Simulation summary

perovskite YScO₃, substitutional niobium impurity at the yttrium site, 25% Nb doping | PBEsol | total spin magnetic moment of the cell: 2 Bohr magnetons
SrAl₂Ge₂O₈ (P3̄), substitutional nitrogen impurity at the oxygen site (2-fold site), substituted fraction x = 1/24 | r²SCAN+D3(BJ) | total spin magnetic moment of the cell: 1 Bohr magnetons | max. atomic spin moment m_s: 0.658 Bohr magnetons